Calculated properties

DFT-LDA gives CrNb2CN2 (I4/mmm) a net magnetization of 0.29 μB/atom.

DFT (PBEsol) gives Ru4Co2MnNi (Amm2) a net magnetization of 0.16 μB/atom.

DFT-LDA predicts that rutile molybdenum dioxide (remark: doubtful: the cells may differ in a second way, such as a distortion that only some of them made, so their differences needn't come from the stated change) has a net magnetization of 0.46 μB/atom.

DFT-LDA predicts that TiTaFeCo (F-43m) ((001) in-plane biaxial strain of -1%) has a net magnetization of 0.26 μB/atom.

MS-PBEl predicts that WMn2B4 (Immm) ((010) in-plane biaxial strain of +3%) has a net magnetization of 0.54 μB/atom.

OFR2 gives Ru13Sn3 (Pm-3m) a net magnetization of 0.68 μB/atom.

r2SCAN meta-GGA predicts that Ta4Co3Ir3Al6 (C2) has a net magnetization of 0.33 μB/atom.

DD-RSH-CAM predicts that SrReF6 (R-3m) (using the BaReF6 cell parameters) has a net magnetization of 0.38 μB/atom.

AM05 predicts that Pu4YCo3 (I4/mcm) (remark: doubtful) has a net magnetization of 2.46 μB/atom.

r2SCAN meta-GGA gives ordered Ni3Zn0.5Cd0.5 (P-6m2) a net magnetization of 0.37 μB/atom.

r2SCAN meta-GGA gives RhCo5Ni4 (P3m1) ((0001) in-plane biaxial strain of -0.75%) a net magnetization of 1.25 μB/atom.

DFT-LDA predicts that MnPdP (Pmmn) (+−+− spin arrangement) has a net magnetization of 0.00 μB/atom.

MVS predicts that BaCaRuInO6 (F-43m) (remark: not the ground state) has a net magnetization of 0.30 μB/atom.

r2SCAN meta-GGA predicts that FrRbMnF5 (Pmmm) has a net magnetization of 0.00 μB/atom.

HSE06 hybrid DFT predicts that TlCrO2Cl2 (Pmm2) (spins alternating (001) planes) has a net magnetization of 0.00 μB/atom.

r2SCAN meta-GGA gives ordered Cr4In0.5Ga0.5 (P4/m) (+4.5% shear, axes [110] and [001]) a net magnetization of 0.00 μB/atom.

HSE06 hybrid DFT gives TiVCr2N4 (Pmmm) (pressurized to 2 GPa) (remark: doubtful) a net magnetization of 0.46 μB/atom.

WC predicts that ScTiMn4 (F-43m) (++−− spin pattern) has a net magnetization of 0.00 μB/atom.

DFT (PBEsol) predicts that TaW4Co4 (I4/mmm) (on the lattice of TaW4Mo4) has a net magnetization of 0.65 μB/atom.

DFT (PBEsol) predicts that NiBi2O6 (P42/mnm) ((001)-layered antiferromagnetic order) has a net magnetization of 0.00 μB/atom.

r2SCAN meta-GGA predicts that EuMg5 (F-43m) has a net magnetization of 1.25 μB/atom.

DFT (PBEsol) gives MnCN2 (R-3m) a net magnetization of 0.00 μB/atom.

v2-sregTM predicts that CaMnAsH (P4/nmm) (pressurized to 15 GPa) has a net magnetization of 0.42 μB/atom.

r2SCAN meta-GGA gives Nb2CrMn3Ni6 (C2/m) (using the Nb2CrMn3Ru6 cell parameters) a net magnetization of 1.55 μB/atom.